r2SCAN gives strontium peroxide (space group No. 71) a shortest O–O bond length of 1.50 Å and a d_NN(Sr–O) of 2.56 Å.
r2SCAN gives L12 Pd3Ti a d_NN(Ti–Pd) of 2.75 Å.
r2SCAN gives La2Mg4RuAg (space group Amm2) a d_NN(La–Ru) of 2.37 Å, a d_NN(Mg–Ru) of 2.78 Å, a d_NN(Mg–Ag) of 2.80 Å and a d_NN(La–Ag) of 3.01 Å.
r2SCAN+U gives CoCu2O7Sr2 (space group No. 1) a d_NN(Co–O) of 1.74 Å, a d_NN(Cu–O) of 1.83 Å and a d_NN(Sr–O) of 2.51 Å.
r2SCAN gives NaBePO4 (space group I-4) a d_NN(P–O) of 1.54 Å, a d_NN(Be–O) of 1.63 Å and a d_NN(Na–O) of 2.33 Å.
r2SCAN+rVV10 gives BiClO3Ti (space group No. 12) a d_NN(Ti–O) of 1.87 Å, a d_NN(Bi–O) of 2.17 Å and a d_NN(Bi–Cl) of 2.94 Å.
r2SCAN+rVV10 gives Cl6KNa2Sb (space group No. 146) a d_NN(Sb–Cl) of 2.61 Å, a d_NN(Na–Cl) of 2.71 Å and a d_NN(K–Cl) of 3.04 Å.
r2SCAN gives HfMgZn2 (space group No. 123) a d_NN(Mg–Zn) of 2.81 Å and a d_NN(Hf–Zn) of 2.87 Å.
r2SCAN+rVV10 gives C8H14CdCl2N6O2 (space group No. 2) a d_NN(N–H) of 1.01 Å, a d_NN(C–H) of 1.09 Å, a d_NN(C–O) of 1.22 Å, a d_NN(C–N) of 1.32 Å, a d_NN(Cd–N) of 2.21 Å and a d_NN(H–Cl) of 2.38 Å.
r2SCAN gives Co3Pt3V2 (space group No. 47) a d_NN(V–Co) of 2.58 Å and a d_NN(Co–Pt) of 2.59 Å.
r2SCAN predicts that Ca2Cu (space group No. 62) has a d_NN(Ca–Cu) of 2.99 Å.
r2SCAN gives MgP4O11 (space group Cmce) a d_NN(P–O) of 1.45 Å and a d_NN(Mg–O) of 2.04 Å.
r2SCAN gives HfK2Li2Se4 (space group No. 12) a d_NN(Li–Se) of 2.47 Å, a d_NN(Hf–Se) of 2.69 Å and a d_NN(K–Se) of 3.34 Å.
r2SCAN+U+rVV10 predicts that TlCu(CO3)(OH) (space group No. 176) has a d_NN(H–O) of 0.96 Å, a d_NN(C–O) of 1.27 Å, a d_NN(Cu–O) of 1.92 Å and a d_NN(Tl–O) of 2.56 Å.
r2SCAN+rVV10 gives Ag3HfRbS4 (space group No. 215) a d_NN(Hf–S) of 2.38 Å, a d_NN(Ag–S) of 2.63 Å and a d_NN(Rb–S) of 3.07 Å.
r2SCAN predicts that LaNi8P5 (space group No. 59) has a d_NN(Ni–P) of 2.15 Å and a d_NN(La–P) of 3.07 Å.
r2SCAN gives Ag6CaGe2 (space group No. 123) a shortest Ge–Ge bond length of 2.41 Å, a d_NN(Ag–Ge) of 2.63 Å, a shortest Ag–Ag bond length of 2.89 Å and a d_NN(Ca–Ge) of 3.27 Å.
r2SCAN+rVV10 predicts that As3La8PTe4 (space group No. 166) has a d_NN(La–P) of 3.00 Å, a d_NN(La–As) of 3.04 Å and a d_NN(La–Te) of 3.27 Å.
r2SCAN+U predicts that K2O12Pu3Rh (space group No. 1) has a d_NN(Pu–O) of 1.90 Å, a d_NN(Rh–O) of 1.97 Å and a d_NN(K–O) of 2.68 Å.
r2SCAN predicts that Cu2LaZn (space group No. 166) has a d_NN(Cu–Zn) of 2.51 Å and a d_NN(La–Cu) of 2.88 Å.
r2SCAN predicts that ScSn (space group No. 141) has a d_NN(Sc–Sn) of 2.98 Å.
r2SCAN+rVV10 predicts that Bi2Ca2Ra2S (space group No. 139) has a d_NN(Ca–S) of 2.65 Å, a d_NN(Ra–S) of 3.22 Å and a d_NN(Ca–Bi) of 3.51 Å.
r2SCAN predicts that GaLaZn2 (space group No. 194) has a d_NN(Zn–Ga) of 2.64 Å and a d_NN(La–Zn) of 3.08 Å.
r2SCAN gives Ge4Ni3Rh (space group No. 6) a d_NN(Ni–Ge) of 2.32 Å and a d_NN(Rh–Ge) of 2.39 Å.